Q: What does DFT-PBEsol give for CaZn2O3 (Immm)?
A: The θD from elastic constants is 467.8 K and the orientationally averaged effective hole mass (harmonic average) is 1.107 mₑ.